Simulation summary

non-crystalline HfO$_2$ with an areal fluorine density of 6.7 atoms nm⁻², MoO2Cl2 adsorbed on a full inhibitor layer of butanethiol (bound by BuSH + F* → C4H9S* + HF; 4.2 per nm²), less one molecule per cell,, 1.19 nm² periodic slab model
functional: r2SCAN+rVV10
remark: one patch of a glass that a learned potential made; the slab has a lower form
d(O_ads–Hf_surf), shortest: 2.49 angstrom
d(Mo_ads–F_surf), shortest: 2.17 angstrom
z-position of the precursor Mo relative to the top heavy atom of the undisturbed layer: -2.7 angstrom
Bader net charge of the adsorbate: -0.08 e

Mo native oxide, modeled as a-MoO$_3$ with 4.1 OH/nm², reaction O-H* + Ru(cymene)(chd) → O-Ru(cymene)(chd·H)* (Ru(cymene)(chd) = (1,3-cyclohexadiene)(p-cymene)ruthenium), 1.46 nm² surface unit cell, gas-phase pressure of 10 Pa
functional: transition-state theory on rev-vdW-DF2//r2SCAN+rVV10
remark: this method missed its lab check on sticking probabilities; a lower path may exist; an upper limit; from a constrained structure, not a true saddle; one patch of a glass that a learned potential made; with estimated vibrations
decadic logarithm of the rate coefficient in s⁻¹ for reaction out of the adsorbed state at 250 °C: 1.6

wurtzite CoO(0001) with 5.7 bridging OH per nm² (a model of cobalt's native oxide), MoO2Cl2 adsorbed on a full inhibitor layer of 3-hexyne (bound by hexyne + H* → C6H11*; 2.8 per nm²), 1.40 nm² cell, gas at 10 Pa
functional: transition-state theory on r2SCAN+rVV10
remark: not checked against measurements; with estimated vibrations
log10(θ) at adsorption-desorption equilibrium for the intact molecule, 400 °C, reactions ignored: -9.7

W(110) (clean surface), tetrakis(dimethylamido)hafnium adsorbed on a full inhibitor layer of diethyl disulfide (bound by Et2S2 → 2 C2H5S*; 2.7 per nm²), less one molecule per cell,, 1.48 nm² surface unit cell, gas-phase pressure of 10 Pa
functional: transition-state theory on rev-vdW-DF2//r2SCAN+rVV10
remark: not checked against measurements; with estimated vibrations
log10(θ) at adsorption-desorption equilibrium for the intact molecule, 250 °C, reactions ignored: -8.5